Computed values

crystal; space group; theory; remark; result
RbScTe2; P63/mmc; PBEsol; -; "elastic constant C13 20.13 GPa; elastic constant C33 59.50 GPa; elastic constant C44 20.89 GPa; Poisson's ratio from the Hill-averaged bulk and shear moduli 0.255; polycrystalline longitudinal elastic wave velocity vl 3.437 km/s; speed of sound (shear waves, polycrystal) 1.970 km/s"
ordered Sn0.25Ge0.75S0.5Se0.5; R3m; r2SCAN; doubtful: it relaxed to a cell whose proportions differ from the given one's by over 8%; "elastic constant C13 24.33 GPa; elastic constant C33 19.43 GPa; elastic constant C44 26.95 GPa; Poisson's ratio from the Hill-averaged bulk and shear moduli 0.241; polycrystalline longitudinal elastic wave velocity vl 3.287 km/s; speed of sound (shear waves, polycrystal) 1.920 km/s"
BaCa3Te4; P4/mmm; LDA; -; "elastic constant C13 12.50 GPa; elastic constant C33 99.89 GPa; elastic constant C44 15.73 GPa; Poisson's ratio from the Hill-averaged bulk and shear moduli 0.257; polycrystalline longitudinal elastic wave velocity vl 3.884 km/s; speed of sound (shear waves, polycrystal) 2.220 km/s"
YCuOS; R-3m; PBEsol; -; "elastic constant C13 77.05 GPa; elastic constant C33 210.1 GPa; elastic constant C44 53.60 GPa; Poisson's ratio from the Hill-averaged bulk and shear moduli 0.304; polycrystalline longitudinal elastic wave velocity vl 5.998 km/s; speed of sound (shear waves, polycrystal) 3.180 km/s"
BaSrPtGe; R3m; PBEsol; -; "elastic constant C13 5.93 GPa; elastic constant C33 20.95 GPa; elastic constant C44 2.52 GPa; directionally averaged bare plasma frequency 2.237 eV; ωp (basal plane) 2.722 eV; directionally averaged resistivity–mean free path product 47.84 10⁻¹⁶ Ω m²"
KLiMgTe2; I-4m2; PBEsol; -; "elastic constant C13 9.74 GPa; elastic constant C33 36.22 GPa; elastic constant C44 3.08 GPa; Poisson's ratio from the Hill-averaged bulk and shear moduli 0.326"
MgCu2In; P4/mmm; HSE06; -; "elastic constant C13 69.51 GPa; elastic constant C33 97.57 GPa; elastic constant C44 52.84 GPa; Poisson's ratio from the Hill-averaged bulk and shear moduli 0.315; polycrystalline longitudinal elastic wave velocity vl 4.253 km/s; speed of sound (shear waves, polycrystal) 2.211 km/s"
Mg2CdZnS4; R3m; PBEsol; -; "elastic constant C13 51.89 GPa; elastic constant C33 150.4 GPa; elastic constant C44 46.49 GPa; Poisson's ratio from the Hill-averaged bulk and shear moduli 0.275; polycrystalline longitudinal elastic wave velocity vl 5.850 km/s; speed of sound (shear waves, polycrystal) 3.257 km/s"
Pd2RhAl; P4/mmm; PBEsol; -; "elastic constant C13 173.8 GPa; elastic constant C33 272.6 GPa; elastic constant C44 106.9 GPa; Poisson's ratio from the Hill-averaged bulk and shear moduli 0.342; polycrystalline longitudinal elastic wave velocity vl 5.491 km/s; speed of sound (shear waves, polycrystal) 2.693 km/s"
ordered ZnS0.25Se0.5Te0.25; R3m; PBEsol; -; "elastic constant C13 36.96 GPa; elastic constant C33 116.6 GPa; elastic constant C44 24.23 GPa; Poisson's ratio from the Hill-averaged bulk and shear moduli 0.303; polycrystalline longitudinal elastic wave velocity vl 4.367 km/s; speed of sound (shear waves, polycrystal) 2.321 km/s"
K2InH5; P4/mmm; N12; -; "elastic constant C13 8.35 GPa; elastic constant C33 57.88 GPa; elastic constant C44 9.17 GPa; Poisson's ratio from the Hill-averaged bulk and shear moduli 0.244; polycrystalline longitudinal elastic wave velocity vl 3.639 km/s; speed of sound (shear waves, polycrystal) 2.117 km/s"
AgGeP; R3m; PBEsol; -; "elastic constant C13 28.03 GPa; elastic constant C33 262.2 GPa; elastic constant C44 7.70 GPa; Poisson's ratio from the Hill-averaged bulk and shear moduli 0.321"
ZnNiSb2; P-3m1; PBEsol; -; "elastic constant C13 59.67 GPa; elastic constant C33 140.1 GPa; elastic constant C44 42.13 GPa; directionally averaged bare plasma frequency 5.125 eV; ωp (basal plane) 5.390 eV; unscreened plasma frequency along c 4.547 eV"
CdTiBr6; R-3; HSE06; -; "elastic constant C13 15.32 GPa; elastic constant C33 49.78 GPa; elastic constant C44 12.74 GPa; Poisson's ratio from the Hill-averaged bulk and shear moduli 0.256; polycrystalline longitudinal elastic wave velocity vl 2.866 km/s; speed of sound (shear waves, polycrystal) 1.642 km/s"
Pt2CuB; P-3m1; r2SCAN; -; "elastic constant C13 185.3 GPa; elastic constant C33 215.9 GPa; elastic constant C44 101.7 GPa; directionally averaged bare plasma frequency 5.388 eV; ωp (basal plane) 4.789 eV; unscreened plasma frequency along c 6.420 eV"
ordered Cd0.4Mg0.6S0.2Te0.8; R3m; PBEsol; -; "elastic constant C13 28.26 GPa; elastic constant C33 66.72 GPa; elastic constant C44 10.32 GPa; Poisson's ratio from the Hill-averaged bulk and shear moduli 0.358; polycrystalline longitudinal elastic wave velocity vl 3.598 km/s; speed of sound (shear waves, polycrystal) 1.692 km/s"
SnSiO3; R-3; PBEsol; -; "elastic constant C13 7.74 GPa; elastic constant C33 23.34 GPa; elastic constant C44 18.47 GPa; Poisson's ratio from the Hill-averaged bulk and shear moduli 0.183; polycrystalline longitudinal elastic wave velocity vl 4.610 km/s; speed of sound (shear waves, polycrystal) 2.873 km/s"
Be2CuAlTe4; I-42m; PBEsol; -; "elastic constant C13 44.99 GPa; elastic constant C33 90.05 GPa; elastic constant C44 41.45 GPa; Poisson's ratio from the Hill-averaged bulk and shear moduli 0.272; polycrystalline longitudinal elastic wave velocity vl 4.392 km/s; speed of sound (shear waves, polycrystal) 2.459 km/s"
ordered BeSn0.5Si0.5As2; I-4; PBEsol; -; "elastic constant C13 49.32 GPa; elastic constant C33 120.5 GPa; elastic constant C44 59.65 GPa; Poisson's ratio from the Hill-averaged bulk and shear moduli 0.228; polycrystalline longitudinal elastic wave velocity vl 5.404 km/s; speed of sound (shear waves, polycrystal) 3.206 km/s"
CsMgAs; P4/nmm; PBEsol; -; "elastic constant C13 12.26 GPa; elastic constant C33 24.63 GPa; elastic constant C44 12.60 GPa; Poisson's ratio from the Hill-averaged bulk and shear moduli 0.194; polycrystalline longitudinal elastic wave velocity vl 3.193 km/s; speed of sound (shear waves, polycrystal) 1.968 km/s"
WC-type RuB; -; PBEsol; -; "elastic constant C13 177.6 GPa; elastic constant C33 763.2 GPa; elastic constant C44 176.6 GPa; Poisson's ratio from the Hill-averaged bulk and shear moduli 0.256; polycrystalline longitudinal elastic wave velocity vl 7.957 km/s; speed of sound (shear waves, polycrystal) 4.559 km/s"
AlAsTe2; R3m; PBEsol; -; "elastic constant C13 28.35 GPa; elastic constant C33 72.98 GPa; elastic constant C44 25.35 GPa; Poisson's ratio from the Hill-averaged bulk and shear moduli 0.279; polycrystalline longitudinal elastic wave velocity vl 3.433 km/s; speed of sound (shear waves, polycrystal) 1.902 km/s"
KSnAs; P3m1; HSE06; -; "elastic constant C13 12.83 GPa; elastic constant C33 41.48 GPa; elastic constant C44 11.83 GPa; Poisson's ratio from the Hill-averaged bulk and shear moduli 0.254; polycrystalline longitudinal elastic wave velocity vl 3.489 km/s; speed of sound (shear waves, polycrystal) 2.004 km/s"
Sr2MgBN3; P4/mmm; PBEsol; -; "elastic constant C13 63.26 GPa; elastic constant C33 88.25 GPa; elastic constant C44 10.86 GPa; Poisson's ratio from the Hill-averaged bulk and shear moduli 0.360; polycrystalline longitudinal elastic wave velocity vl 5.376 km/s; speed of sound (shear waves, polycrystal) 2.516 km/s"
Sc2RuFe; P4/mmm; PBEsol; -; "elastic constant C13 70.03 GPa; elastic constant C33 195.9 GPa; elastic constant C44 51.20 GPa; maximum local spin moment 1.530 μ_B; Poisson's ratio from the Hill-averaged bulk and shear moduli 0.285; polycrystalline longitudinal elastic wave velocity vl 5.173 km/s"
HfNbP2; R3m; PBEsol; -; "elastic constant C13 147.3 GPa; elastic constant C33 257.0 GPa; elastic constant C44 123.2 GPa; directionally averaged bare plasma frequency 4.201 eV; ωp (basal plane) 3.985 eV; unscreened plasma frequency along c 4.604 eV"
HfTiNbIn; P4mm; HSE06; -; "elastic constant C13 89.80 GPa; elastic constant C33 157.9 GPa; elastic constant C44 80.50 GPa; Poisson's ratio from the Hill-averaged bulk and shear moduli 0.297; polycrystalline longitudinal elastic wave velocity vl 4.569 km/s; speed of sound (shear waves, polycrystal) 2.456 km/s"
ordered Cd0.5Hg0.25Zn0.25Te; P-4m2; PBEsol; -; "elastic constant C13 37.04 GPa; elastic constant C33 56.54 GPa; elastic constant C44 21.62 GPa; Poisson's ratio from the Hill-averaged bulk and shear moduli 0.338; polycrystalline longitudinal elastic wave velocity vl 3.183 km/s; speed of sound (shear waves, polycrystal) 1.575 km/s"
CdLaLuSiO6; R3; PBEsol; -; "elastic constant C13 88.27 GPa; elastic constant C33 239.5 GPa; elastic constant C44 45.75 GPa; Poisson's ratio from the Hill-averaged bulk and shear moduli 0.335; polycrystalline longitudinal elastic wave velocity vl 5.491 km/s; speed of sound (shear waves, polycrystal) 2.736 km/s"
MoNiCu2; P4mm; HSE06; -; "elastic constant C13 135.2 GPa; elastic constant C33 235.2 GPa; elastic constant C44 103.6 GPa; Poisson's ratio from the Hill-averaged bulk and shear moduli 0.321; polycrystalline longitudinal elastic wave velocity vl 5.449 km/s; speed of sound (shear waves, polycrystal) 2.796 km/s"
RbMg4P2Sb; P4/mmm; PBEsol; -; "elastic constant C13 9.04 GPa; elastic constant C33 39.36 GPa; elastic constant C44 1.19 GPa"
ZnZrNi2; P4/mmm; PBEsol; -; "elastic constant C13 147.9 GPa; elastic constant C33 216.9 GPa; elastic constant C44 45.39 GPa; directionally averaged bare plasma frequency 4.925 eV; ωp (basal plane) 5.056 eV; unscreened plasma frequency along c 4.653 eV"